DFT results

DFT (r2SCAN) predicts that a Ga vacancy with added 3 H near the interface of amorphous Al2O3 on amorphous InGaZnO4 (2.2 Å into the amorphous InGaZnO4 from interface 1) (remark: one site in one model; a metastable level in HSE06; the glass itself may hold the carrier; includes a wider rearrangement of the stack; the same calculation in HSE06 missed its lab check) has a (+2/+1) charge transition level above the VBM of amorphous InGaZnO4 of 0.92 eV.